TaNb$_{3}$As$_{4}$P$_{4}$ [P1] by DFT-r2SCAN -> average bond length from Ta to its 11 closest atoms 2.801 Å